Calculated properties

Task: estimate the hybrid DFT (HSE06) result for a Si dangling bond (backed by three O) with added SH near the interface of SiO2 on the polar faces of 4H-SiC (4.6 Å into the amorphous SiO2 from interface 1, the Si face, (0001), of 4H-SiC against SiO2) (remark: one site in one model; shallow levels aren't counted; a lower structure may be missing).
Answer: equilibrium defect charge for any Fermi-level position in the band gap of 4H-SiC 0.00 e